First-principles data

When ruthenium on the gallium site (Ru<sub>Ga</sub>) in InGaS<sub>3</sub> (indium gallium sulfide) (P6<sub>1</sub>, #169) (substituted fraction x = 1/6) is calculated with DFT (r2SCAN), the cell parameter a is 6.795 Å, the c-axis length is 17.92 Å, the mean distance between the dopant and its 4 nearest neighbours is 2.306 Å and the lattice volume change on a per-atom basis is -0.735 %.
When bromine on the sulfur site (Br<sub>S</sub>) in Rh<sub>3</sub>Bi<sub>2</sub>S<sub>2</sub> (rhodium bismuth sulfide) (I2<sub>1</sub>3, #199) (substituted fraction x = 1/8) is calculated with DFT (r2SCAN), the cell parameter a is 8.310 Å, the mean distance between the dopant and its 3 nearest neighbours is 2.565 Å and the lattice volume change on a per-atom basis is 1.746 %.
We ran DFT (r2SCAN) on gold on the iridium site (Au<sub>Ir</sub>) in intermetallic TiFe<sub>2</sub>Ir (F-43m, #216) (substituted fraction x = 1/8) (remark: doubtful) and found that its cell parameter a is 6.003 Å, its mean distance between the dopant and its 8 nearest neighbours is 2.655 Å and its lattice volume change on a per-atom basis is 0.915 %.
We ran DFT (r2SCAN) on Ir<sub>5</sub>Ge<sub>7</sub> (iridium germanide) (I4mm, #107) and found that its cell parameter a is 8.026 Å and its c-axis length is 6.139 Å.
When CrNi7 (Fm-3m) is calculated with DFT (r2SCAN), the cell parameter a is 7.015 Å.
When Mo substituting for As in Cu3AsS4 (Pmn21) (1 in 4) is calculated with DFT (r2SCAN), the cell parameter a is 7.392 Å, the b-axis length is 6.408 Å, the c-axis length is 6.146 Å, the mean distance between the dopant and its 4 nearest neighbours is 2.254 Å and the lattice volume change on a per-atom basis is 0.568 %.
We ran DFT (r2SCAN) on YSc<sub>2</sub>In<sub>2</sub>N<sub>5</sub> (yttrium scandium indium nitride) (C2/m, #12) and found that its cell parameter a is 5.684 Å, its b-axis length is 16.54 Å, its c-axis length is 5.681 Å, its mass per unit volume is 6.309 g/cm³, its ⟨d<sub>NN</sub>⟩ is 2.276 Å and its lattice angle β of the conventional cell is 109.4 deg.
When paraelectric Al<sub>2</sub>BaO<sub>4</sub> is calculated with hybrid DFT (HSE06), the cell parameter a is 5.208 Å and the c-axis length is 8.885 Å. In the lab, Al2BaO4 (P6322) shows a = 5.22, c = 8.78 Å (H2_8).
We ran DFT (r2SCAN) on intermetallic Ni<sub>4</sub>Pd (Immm, #71) and found that its cell parameter a is 2.570 Å, its b-axis length is 3.486 Å, its c-axis length is 12.86 Å, its mass per unit volume is 9.837 g/cm³, its ⟨d<sub>NN</sub>⟩ is 2.445 Å and its mean interatomic distance between nickel and its 12 nearest neighbouring atoms is 2.525 Å.
We ran DFT (r2SCAN) on cesium on the barium site (Cs<sub>Ba</sub>) in BaYAgTe<sub>3</sub> (barium yttrium silver telluride) (Cmcm, #63) (substituted fraction x = 1/6) and found that its cell parameter a is 4.512 Å, its b-axis length is 15.34 Å, its c-axis length is 11.51 Å, its mean distance between the dopant and its 10 nearest neighbours is 3.784 Å and its lattice volume change on a per-atom basis is 1.093 %.
We ran DFT (r2SCAN) on silver on the nickel site (Ag<sub>Ni</sub>) in intermetallic BaNiGa<sub>2</sub> (Cmcm, #63) (substituted fraction x = 1/8) and found that its cell parameter a is 4.119 Å, its b-axis length is 12.15 Å, its c-axis length is 7.150 Å, its mean distance between the dopant and its 6 nearest neighbours is 2.642 Å and its lattice volume change on a per-atom basis is 1.993 %.
When intermetallic Fe<sub>4</sub>Co<sub>4</sub>PtNi (P4mm, #99) is calculated with DFT (r2SCAN), the cell parameter a is 2.844 Å and the c-axis length is 14.52 Å.
We ran DFT (r2SCAN) on Ti<sub>4</sub>Ru<sub>5</sub>Si (titanium ruthenium silicide) (P4/mmm, #123) and found that its cell parameter a is 3.041 Å and its c-axis length is 15.12 Å.
We ran r2SCAN+D3(BJ) on vanadium on the titanium site in Ti<sub>2</sub>PS<sub>2</sub> (R-3m, #166) (substituted fraction x = 1/14) and found that its cell parameter a is 3.434 Å, its c-axis length is 25.68 Å, its mean distance between the dopant and its 6 nearest neighbours is 2.439 Å and its lattice volume change on a per-atom basis is -0.063 %.
When SrRu<sub>2</sub>Ge<sub>2</sub> (strontium ruthenium germanide) (Fddd, #70) is calculated with DFT (r2SCAN), the cell parameter a is 6.159 Å, the b-axis length is 10.40 Å, the c-axis length is 12.81 Å, the mass per unit volume is 7.045 g/cm³, the ⟨d<sub>NN</sub>⟩ is 2.568 Å and the shortest interatomic contact is 2.378 Å.
We ran DFT (r2SCAN) on pyrite-type PdN<sub>2</sub> (Pa-3, #205) and found that its cell parameter a is 5.016 Å.
When Sc<sub>4</sub>GaN<sub>5</sub> (scandium gallium nitride) (Immm, #71) is calculated with DFT (r2SCAN), the cell parameter a is 3.152 Å, the b-axis length is 4.495 Å, the c-axis length is 15.67 Å, the mass per unit volume is 4.780 g/cm³, the ⟨d<sub>NN</sub>⟩ is 2.207 Å and the shortest interatomic contact is 2.176 Å.
When lead on the copper site (Pb<sub>Cu</sub>) in intermetallic Cu<sub>2</sub>Al<sub>3</sub> (P-3m1, #164) (substituted fraction x = 1/12) is calculated with DFT (r2SCAN), the cell parameter a is 4.127 Å, the c-axis length is 5.241 Å, the mean distance between the dopant and its 11 nearest neighbours is 3.003 Å and the lattice volume change on a per-atom basis is 6.284 %.
We ran hybrid DFT (HSE06) on Rb<sub>2</sub>AgCl<sub>7</sub> (rubidium silver chloride) (C2/m, #12) and found that its cell parameter a is 11.54 Å, its b-axis length is 6.990 Å, its c-axis length is 9.029 Å, its mass per unit volume is 2.686 g/cm³, its ⟨d<sub>NN</sub>⟩ is 2.512 Å and its lattice angle β of the conventional cell is 116.6 deg.
When Cd<sub>4</sub>S<sub>3</sub>Se (Pmmm, #47) is calculated with DFT (r2SCAN), the cell parameter a is 3.901 Å, the b-axis length is 5.523 Å, the c-axis length is 7.807 Å, the mass per unit volume is 6.169 g/cm³, the ⟨d<sub>NN</sub>⟩ is 2.734 Å and the mean interatomic distance between cadmium and its 6 nearest neighbouring atoms is 2.760 Å.
We ran hybrid DFT (HSE06) on indium on the scandium site (In<sub>Sc</sub>) in Sc<sub>2</sub>S<sub>3</sub> (scandium sulfide) (R-3c, #167) (substituted fraction x = 1/16) and found that its cell parameter a is 6.464 Å, its c-axis length is 17.56 Å, its mean distance between the dopant and its 6 nearest neighbours is 2.630 Å and its lattice volume change on a per-atom basis is 0.315 %.
We ran DFT (r2SCAN) on tin on the arsenic site (Sn<sub>As</sub>) (site 1 of 2) in In<sub>3</sub>As<sub>2</sub>Sb (P6<sub>3</sub>mc, #186) (substituted fraction x = 1/12) and found that its cell parameter a is 4.418 Å, its c-axis length is 22.04 Å, its mean distance between the dopant and its 4 nearest neighbours is 2.770 Å and its lattice volume change on a per-atom basis is 1.090 %.
We ran DFT (PBEsol) on In<sub>4</sub>ZnSb<sub>4</sub>Se (Cm, #8) and found that its cell parameter a is 7.782 Å, its b-axis length is 4.571 Å, its c-axis length is 18.41 Å, its mass per unit volume is 5.581 g/cm³, its ⟨d<sub>NN</sub>⟩ is 2.722 Å and its mean interatomic distance between zinc and its 4 nearest neighbouring atoms is 2.669 Å.
We ran r2SCAN+D3(BJ) on Ta<sub>3</sub>CSe<sub>3</sub> (R-3, #148) and found that its cell parameter a is 5.707 Å, its c-axis length is 27.21 Å, its mass per unit volume is 10.28 g/cm³, its ⟨d<sub>NN</sub>⟩ is 2.343 Å and its average interlayer spacing is 9.070 Å.
When gold on the platinum site (Au<sub>Pt</sub>) in a sheet of PdPtTe<sub>3</sub>S (substituted fraction x = 1/4) is calculated with r2SCAN+rVV10, the cell parameter a is 3.929 Å, the vertical height h between the lowest and highest atoms is 7.973 Å, the mean distance between the dopant and its 6 nearest neighbours is 2.783 Å and the per-atom area change ΔA/A<sub>0</sub> is 0.496 %.
When phosphorus on the boron site (P<sub>B</sub>) (6-fold site) in Nb<sub>7</sub>Ru<sub>6</sub>B<sub>8</sub> (niobium ruthenium boride) (P6/m, #175) (substituted fraction x = 1/16) is calculated with DFT (r2SCAN), the cell parameter a is 9.519 Å, the c-axis length is 3.176 Å, the mean distance between the dopant and its 6 nearest neighbours is 2.347 Å and the lattice volume change on a per-atom basis is 1.477 %.
We ran DFT (r2SCAN) on silicon on the gallium site (Si<sub>Ga</sub>) in intermetallic ScAuGa (P-6m2, #187) (substituted fraction x = 1/12) and found that its cell parameter a is 4.393 Å, its c-axis length is 6.544 Å, its mean distance between the dopant and its 10 nearest neighbours is 2.854 Å and its lattice volume change on a per-atom basis is -0.360 %.
When tungsten on the silicon site (W<sub>Si</sub>) in full-Heusler FeCo<sub>2</sub>Si (substituted fraction x = 1/8) is calculated with DFT (PBEsol), the cell parameter a is 5.572 Å, the mean distance between the dopant and its 8 nearest neighbours is 2.520 Å and the lattice volume change on a per-atom basis is 1.180 %.
We ran DFT (r2SCAN) on nickel on the copper site (Ni<sub>Cu</sub>) (next to 6 Ag and 6 Cu) in intermetallic Ag<sub>3</sub>Cu<sub>2</sub>Al<sub>2</sub> (R3m, #160) (substituted fraction x = 1/8) and found that its cell parameter a is 2.827 Å, its c-axis length is 45.83 Å, its mean distance between the dopant and its 12 nearest neighbours is 2.761 Å and its lattice volume change on a per-atom basis is -0.355 %.
When Bi<sub>3</sub>SbTe<sub>6</sub> (P2<sub>1</sub>/m, #11) is calculated with DFT (PBEsol), the cell parameter a is 12.84 Å, the b-axis length is 4.319 Å, the c-axis length is 13.04 Å, the mass per unit volume is 7.362 g/cm³, the ⟨d<sub>NN</sub>⟩ is 2.981 Å and the lattice angle β of the conventional cell is 109.1 deg.
When fluorine on the oxygen site (F<sub>O</sub>) (site 1 of 3) in GeGa<sub>2</sub>O<sub>4</sub> (Ama2, #40) (substituted fraction x = 1/24) is calculated with DFT (r2SCAN), the cell parameter a is 8.333 Å, the b-axis length is 9.840 Å, the c-axis length is 5.111 Å, the mean distance between the dopant and its 2 nearest neighbours is 1.933 Å and the lattice volume change on a per-atom basis is 1.884 %.
When Na substituting for Pb (site 1 of 2) in Pb3O4 (Pbam) (1 in 12) is calculated with DFT (r2SCAN), the cell parameter a is 6.654 Å, the b-axis length is 10.06 Å, the c-axis length is 3.476 Å, the mean distance between the dopant and its 6 nearest neighbours is 2.400 Å and the lattice volume change on a per-atom basis is -2.486 %.